Formula & Symmetry & Method & Remark & Result \\
\hline
tetragonal CaTi$_{2}$Au$_{3}$ & P4/mmm & SevenNet-0 (machine-learned potential) & - & elastic stiffness coefficient c$_{44}$ 11.91 GPa; VRH Poisson's ratio 0.431 \\
trigonal PbSi$_{5}$C$_{4}$Ge$_{2}$ & P3m1 & SevenNet-0 (machine-learned potential) & doubtful: it relaxed to a cell whose proportions differ from the given one's by over 8% & elastic stiffness coefficient c$_{44}$ 28.62 GPa; VRH Poisson's ratio 0.322; polycrystalline longitudinal sound velocity 5.107 km/s; v$_{t}$ (polycrystal) 2.618 km/s; θ$_{D}$ from the mean sound velocity 354.4 K \\
hexagonal ordered Ga$_{0.5}$Al$_{0.5}$S & P$\bar{6}$m2 & PET-OMAD-S+D3(BJ) (machine-learned potential) & - & elastic stiffness coefficient c$_{44}$ 14.98 GPa; VRH Poisson's ratio 0.247 \\
cubic TiTa$_{2}$Mo & Fm$\bar{3}$m & BEEF-vdW & - & elastic stiffness coefficient c$_{44}$ 62.41 GPa; VRH Poisson's ratio 0.357; polycrystalline longitudinal sound velocity 4.665 km/s; v$_{t}$ (polycrystal) 2.198 km/s; θ$_{D}$ from the mean sound velocity 285.2 K \\
rhombohedral ordered Rb$_{0.5}$K$_{0.5}$Ba$_{0.5}$Sr$_{0.5}$Br$_{3}$ & R3 & PET-OMAD-S+D3(BJ) (machine-learned potential) & - & elastic stiffness coefficient c$_{44}$ 13.77 GPa; VRH Poisson's ratio 0.302; polycrystalline longitudinal sound velocity 2.911 km/s; v$_{t}$ (polycrystal) 1.551 km/s; θ$_{D}$ from the mean sound velocity 153.1 K \\
cubic TiIrCdAl & F$\bar{4}$3m & GGA-PBEsol & - & elastic stiffness coefficient c$_{44}$ 81.73 GPa; VRH Poisson's ratio 0.412 \\
trigonal TaTi$_{2}$N$_{3}$ & P31m & PET-OMAD-S (machine-learned potential) & - & elastic stiffness coefficient c$_{44}$ 50.05 GPa; VRH Poisson's ratio 0.368; polycrystalline longitudinal sound velocity 6.418 km/s; v$_{t}$ (polycrystal) 2.931 km/s; θ$_{D}$ from the mean sound velocity 427.4 K \\
rhombohedral In$_{4}$GaN$_{3}$As$_{2}$ & R3m & PET-MAD-S 1.6 (machine-learned potential) & - & elastic stiffness coefficient c$_{44}$ 29.93 GPa; VRH Poisson's ratio 0.351; H$_{V}$ (empirical estimate) 4.418 GPa; polycrystalline longitudinal sound velocity 4.520 km/s; v$_{t}$ (polycrystal) 2.165 km/s; θ$_{D}$ from the mean sound velocity 270.8 K \\
tetragonal LaEr$_{2}$Ga & P4/mmm & MACE-MPA-0 (machine-learned potential) & - & elastic stiffness coefficient c$_{44}$ 37.95 GPa; VRH Poisson's ratio 0.251; polycrystalline longitudinal sound velocity 3.247 km/s; v$_{t}$ (polycrystal) 1.873 km/s; θ$_{D}$ from the mean sound velocity 203.8 K \\
tetragonal RhNi$_{2}$AgAl$_{4}$ & P4/mmm & SevenNet-0 (machine-learned potential) & - & elastic stiffness coefficient c$_{44}$ 41.20 GPa; VRH Poisson's ratio 0.425; polycrystalline longitudinal sound velocity 5.051 km/s; v$_{t}$ (polycrystal) 1.822 km/s; θ$_{D}$ from the mean sound velocity 258.8 K \\
hexagonal Mg$_{2}$CdBN$_{3}$ & P6$_{3}$/mmc & PET-OMat-S (machine-learned potential) & - & elastic stiffness coefficient c$_{44}$ 24.85 GPa; VRH Poisson's ratio 0.357; polycrystalline longitudinal sound velocity 6.120 km/s; v$_{t}$ (polycrystal) 2.887 km/s; θ$_{D}$ from the mean sound velocity 401.3 K \\
tetragonal InGdPtGe$_{2}$ & I$\bar{4}$m2 & GGA-PBEsol & - & elastic stiffness coefficient c$_{44}$ -0.70 GPa; largest atomic spin magnetic moment 6.931 Bohr magnetons \\
tetragonal PtNiCu$_{6}$ & P4/mmm & EAM (force field) & - & elastic stiffness coefficient c$_{44}$ 90.59 GPa; VRH Poisson's ratio 0.322; polycrystalline longitudinal sound velocity 4.470 km/s; v$_{t}$ (polycrystal) 2.291 km/s; θ$_{D}$ from the mean sound velocity 337.2 K \\
tetragonal BaPt$_{3}$Ga$_{4}$ & P4/mmm & PET-OMAD-S (machine-learned potential) & - & elastic stiffness coefficient c$_{44}$ 30.84 GPa; VRH Poisson's ratio 0.399; polycrystalline longitudinal sound velocity 3.377 km/s; v$_{t}$ (polycrystal) 1.387 km/s; θ$_{D}$ from the mean sound velocity 173.8 K \\
tetragonal Ag$_{4}$Zn$_{2}$Al & I4/mmm & MACE-MPA-0 (machine-learned potential) & doubtful: it relaxed to a cell whose proportions differ from the given one's by over 8% & elastic stiffness coefficient c$_{44}$ 43.58 GPa; VRH Poisson's ratio 0.377; polycrystalline longitudinal sound velocity 3.624 km/s; v$_{t}$ (polycrystal) 1.612 km/s; θ$_{D}$ from the mean sound velocity 207.6 K \\
tetragonal NiAu$_{4}$Cu & P4/mmm & EAM (force field) & - & elastic stiffness coefficient c$_{44}$ 59.97 GPa; VRH Poisson's ratio 0.389; polycrystalline longitudinal sound velocity 3.455 km/s; v$_{t}$ (polycrystal) 1.474 km/s; θ$_{D}$ from the mean sound velocity 200.4 K \\
cubic K$_{6}$OTe$_{2}$ & Fm$\bar{3}$m & GGA-PBEsol & - & elastic stiffness coefficient c$_{44}$ 8.34 GPa; VRH Poisson's ratio 0.236; polycrystalline longitudinal sound velocity 3.028 km/s; v$_{t}$ (polycrystal) 1.779 km/s; θ$_{D}$ from the mean sound velocity 183.4 K \\
cubic RuPtP & F$\bar{4}$3m & GGA-PBEsol & - & elastic stiffness coefficient c$_{44}$ 57.98 GPa; VRH Poisson's ratio 0.334; polycrystalline longitudinal sound velocity 5.568 km/s; v$_{t}$ (polycrystal) 2.779 km/s; θ$_{D}$ from the mean sound velocity 383.3 K \\
tetragonal BaInAu$_{2}$Zn & I$\bar{4}$m2 & MACE-MPA-0 (machine-learned potential) & - & elastic stiffness coefficient c$_{44}$ 23.17 GPa; VRH Poisson's ratio 0.354; polycrystalline longitudinal sound velocity 2.719 km/s; v$_{t}$ (polycrystal) 1.291 km/s; θ$_{D}$ from the mean sound velocity 147.3 K \\
tetragonal Y$_{3}$Zn$_{2}$Al & P4/mmm & SevenNet-0 (machine-learned potential) & - & elastic stiffness coefficient c$_{44}$ 23.26 GPa; VRH Poisson's ratio 0.352; polycrystalline longitudinal sound velocity 4.169 km/s; v$_{t}$ (polycrystal) 1.994 km/s; θ$_{D}$ from the mean sound velocity 234.2 K \\
tetragonal LaLuScMg$_{3}$ & I4/mmm & MACE-MPA-0 (machine-learned potential) & - & elastic stiffness coefficient c$_{44}$ 37.10 GPa; VRH Poisson's ratio 0.274; polycrystalline longitudinal sound velocity 3.947 km/s; v$_{t}$ (polycrystal) 2.203 km/s; θ$_{D}$ from the mean sound velocity 244.4 K \\
cubic RuRhInSn & F$\bar{4}$3m & SOGGA11 & - & elastic stiffness coefficient c$_{44}$ 53.05 GPa; VRH Poisson's ratio 0.367; polycrystalline longitudinal sound velocity 4.463 km/s; v$_{t}$ (polycrystal) 2.045 km/s; θ$_{D}$ from the mean sound velocity 265.9 K \\
cubic ScPdP & F$\bar{4}$3m & GGA-PBEsol & - & elastic stiffness coefficient c$_{44}$ 62.83 GPa; VRH Poisson's ratio 0.350; polycrystalline longitudinal sound velocity 5.693 km/s; v$_{t}$ (polycrystal) 2.733 km/s; θ$_{D}$ from the mean sound velocity 353.7 K \\
rhombohedral ordered Cd$_{0.25}$Hg$_{0.75}$Se$_{0.75}$Te$_{0.25}$ & R3m & GGA-PBEsol & - & elastic stiffness coefficient c$_{44}$ 12.09 GPa; VRH Poisson's ratio 0.368; polycrystalline longitudinal sound velocity 2.996 km/s; v$_{t}$ (polycrystal) 1.369 km/s; θ$_{D}$ from the mean sound velocity 147.7 K \\
trigonal Th$_{2}$NBiO & P3m1 & SevenNet-0 (machine-learned potential) & - & elastic stiffness coefficient c$_{44}$ 38.67 GPa; VRH Poisson's ratio 0.360; polycrystalline longitudinal sound velocity 3.846 km/s; v$_{t}$ (polycrystal) 1.797 km/s; θ$_{D}$ from the mean sound velocity 212.3 K \\
HfPtPd2 & P4/mmm & SevenNet-0 (machine-learned potential) & - & elastic stiffness coefficient c$_{44}$ 57.89 GPa; VRH Poisson's ratio 0.371; polycrystalline longitudinal sound velocity 4.310 km/s; v$_{t}$ (polycrystal) 1.952 km/s; θ$_{D}$ from the mean sound velocity 258.7 K \\
InSnSb & P3m1 & SevenNet-l3i5 (machine-learned potential) & - & elastic stiffness coefficient c$_{44}$ 16.12 GPa; VRH Poisson's ratio 0.339; polycrystalline longitudinal sound velocity 2.614 km/s; v$_{t}$ (polycrystal) 1.289 km/s; θ$_{D}$ from the mean sound velocity 137.3 K \\
Li2ZrP2 & P-3m1 & PET-OMat-S (machine-learned potential) & - & elastic stiffness coefficient c$_{44}$ 47.08 GPa; VRH Poisson's ratio 0.219; polycrystalline longitudinal sound velocity 6.269 km/s; v$_{t}$ (polycrystal) 3.760 km/s; θ$_{D}$ from the mean sound velocity 480.8 K \\
ScHfRuNi & F-43m & GGA-PBEsol & - & elastic stiffness coefficient c$_{44}$ 69.18 GPa; Drude ħω_p (rms average over x, y and z) 5.260 eV; product of resistivity and electron mean free path, averaged over directions 9.152 10⁻¹⁶ Ω m²; VRH Poisson's ratio 0.340; polycrystalline longitudinal sound velocity 4.904 km/s; v$_{t}$ (polycrystal) 2.412 km/s \\
rhombohedral LaHfN$_{2}$ & R$\bar{3}$m & PET-OMAD-S (machine-learned potential) & - & elastic stiffness coefficient c$_{44}$ 107.0 GPa; VRH Poisson's ratio 0.274; polycrystalline longitudinal sound velocity 5.447 km/s; v$_{t}$ (polycrystal) 3.039 km/s; θ$_{D}$ from the mean sound velocity 416.9 K \\
BaRuFeSe6 & P312 & r²SCAN & doubtful: it relaxed to a cell whose proportions differ from the given one's by over 8% & elastic stiffness coefficient c$_{44}$ 0.55 GPa; largest atomic spin magnetic moment 2.921 Bohr magnetons \\
tetragonal ordered Mg$_{0.2}$Hg$_{0.4}$Zn$_{0.4}$S & I$\bar{4}$m2 & PET-MAD-S 1.6 (machine-learned potential) & - & elastic stiffness coefficient c$_{44}$ 27.84 GPa; VRH Poisson's ratio 0.352; polycrystalline longitudinal sound velocity 4.157 km/s; v$_{t}$ (polycrystal) 1.985 km/s; θ$_{D}$ from the mean sound velocity 234.8 K \\